Calculated properties

We ran r2SCAN on a (11$\bar{2}$0)-oriented surface of CdPb$_4$STe$_4$ (space group R3m) (4.4 Å thick layer) and found that its surface energy is 0.17 J/m².
We ran r2SCAN+rVV10 on a (110)-oriented surface of K$_2$Se$_3$ (space group Cmc2$_1$) (17.9 Å thick layer) and found that its electron affinity is 3.35 eV.
We ran PBEsol on germanium at the aluminum position (GeAl) (site 2 of 3) in ordered Ga$_{0.5}$Al$_{1.5}$O$_3$ (space group R3) (1 of 12 replaced) and found that its net spin moment of the cell is 0.924 μB and its largest spin moment on one atom is 0.318 μB.
We ran revTPSS on a (10$\bar{1}$1)-oriented surface of SnLi$_2$N$_2$ (space group P$\bar{3}$m1) (5.1 Å thick layer) and found that its theoretical smallest direct gap is 1.314 eV.
When a 2D form of Bi$_2$Sb$_2$S$_3$Te$_3$ is calculated with r2SCAN, the ionization potential is 5.64 eV.
We ran PBE on a neutral In-on-Ga antisite (site 2 of 4) in InGa4AlN6 (space group P3m1) (36-atom cell, from the pure elements) and found that its defect formation energy is 1.34 eV.
When Mg4S3Te (space group Amm2) is calculated with LDA, the volume is 24.8 Å³ per atom.
We ran PBEsol on a (10$\bar{1}$0)-oriented surface of ordered Sr$_{0.5}$Ca$_{0.5}$Mg$_2$ (space group P6$_3$mc) (11.0 Å thick layer) and found that its density of states within about 0.2 eV of the Fermi level is 0.868 states/eV per atom.
We ran HSE06 on bismuth at the selenium position (BiSe) (next to 3 Hg and 1 Zn) in ordered Hg$_{0.5}$Zn$_{0.5}$Se (space group P3m1) (1 of 16 replaced) (remark: doubtful) and found that its net spin moment of the cell is 0.015 μB and its largest spin moment on one atom is 0.005 μB.
When ScHf3ZrAlN2 (space group P3m1) is calculated with PBEsol, the density of states within about 0.4 eV of the Fermi level is 0.651 states/eV per atom and the energy of mixing from ScHf4AlN2 and ScZr4AlN2 in the P-6m2 structure is 2.269 meV/atom.
When Cr substituting for Mo in MoTaTe4 (space group P-6m2) (1 in 4) is calculated with vdW-DF-C09 (remark: doubtful: the cells may differ in a second way, such as a distortion that only some of them made, so their differences needn't come from the stated change), the density of states within about 0.4 eV of the Fermi level is 0.440 states/eV per atom.
We ran rVV10 on PdSe$_2$O$_5$ (space group C2/c) and found that its mean distance from Pd to its 4 nearest neighbours is 2.059 Å.
When the (100) surface of PbCd2S3 (space group Imm2) (6.3 Å film) is calculated with HSE06@PBE, the theoretical smallest direct gap is 2.481 eV.
We ran LDA on a 2D form of α-SnO (space group P4/nmm) (1L) (remark: doubtful: it includes the strain energy of another functional's geometry) and found that its energy of formation is -1.27 eV per atom.
We ran vdW-DF-C09 on vanadium at the tantalum position in WTaS$_4$ (space group P$\bar{6}$m2) (1 of 4 replaced) and found that its density of states within about 0.4 eV of the Fermi level is 0.350 states/eV per atom, its net spin moment of the cell is 0.008 μB and its largest spin moment on one atom is 0.005 μB.
We ran PBE+D3(BJ) on a (10$\bar{1}$0)-oriented surface of hcp Au (space group P6$_3$/mmc) (20.2 Å thick layer) and found that its theoretical band gap is 0.00 eV. In experiments on bulk Au (phase not stated), the band gap is 0 eV (a metal, no gap).
We ran PBEsol on Cu$_2$Co (space group C2/m) and found that its density of states within about 0.2 eV of the Fermi level is 0.828 states/eV per atom, its spin polarisation near the Fermi level is -56.00 % and its largest spin moment on one atom is 1.479 μB.
We ran r2SCAN on magnesium at the silicon position (MgSi) (site 2 of 3) in ordered Si$_{0.5}$Sn$_{0.5}$ (space group Imm2) (1 of 15 replaced) (remark: doubtful) and found that its substitution energy is 0.56 eV.
When a neutral sulfur vacancy (VS) (next to 2 Nb and 1 W) in a sheet of W$_2$NbS$_6$ (periodic cell with 27 atoms) is calculated with r2SCAN (remark: doubtful), the work function is 5.98 eV.
When a 2D form of ordered W$_{0.5}$Mo$_{0.5}$O$_3$ (space group Pm) (1L) is calculated with vdW-DF-C09 (remark: doubtful), the ionization potential is 8.51 eV.
We ran LDA on a 2D form of VHf$_2$Se$_6$ (space group C2/m) (1L) and found that its work function is 5.62 eV.
When PbMgO$_2$ (space group P4mm) is calculated with rev-vdW-DF2, the mean electron mass is 0.58 electron masses.
We ran r2SCAN on MgZnO2 (space group R-3m) and found that its energy of formation is -2.25 eV per atom.
When a 2D form of WMo$_2$SeS$_5$ is calculated with PBEsol (remark: doubtful: the cell and its end members may not have kept one structure), the energy of mixing from Mo3SeS5 and W3SeS5 as such sheets is -1.998 meV/atom.